First-principles data

Calculations on trigonal Ba3ZnFe2O9 (P-3m1) with r2SCAN+U yield a density of states at the Fermi level of 0.35 per eV per atom.
With r2SCAN, we obtain for orthorhombic La3Ga3Al2 (Cmcm) a density of states at the Fermi level of 0.40 per eV per atom.
Calculations on monoclinic Rb2PaNpTe4 (P2/m) with r2SCAN+rVV10 yield a density of states at the Fermi level of 0.27 per eV per atom.
Calculations on monoclinic Ni4Cu2Zn3 (C2/m) with r2SCAN yield a density of states at the Fermi level of 0.63 per eV per atom.
Calculations on monoclinic V10Mn (C2/m) with r2SCAN yield a density of states at the Fermi level of 1.27 per eV per atom.
With r2SCAN, we obtain for orthorhombic Y2CoPdAl4 (Amm2) a density of states at the Fermi level of 0.61 per eV per atom.
With r2SCAN, we obtain for tetragonal Ni6IrZn (P4/mmm) a density of states at the Fermi level of 0.78 per eV per atom.
With r2SCAN, we obtain for rhombohedral La2Ni16In (R3m) a density of states at the Fermi level of 1.01 per eV per atom.